Simulation summary

1. trigonal SrBi2O6 in P-31m: derived from AMSET without the carriers' screening of phonons (r2SCAN's bands fitted to HSE06's, with spin-orbit coupling), and from the phonons' Boltzmann equation (r2SCAN+rVV10) peak n-type ZT at 900 K with the lattice thermal conductivity scaled from 300 K 0.085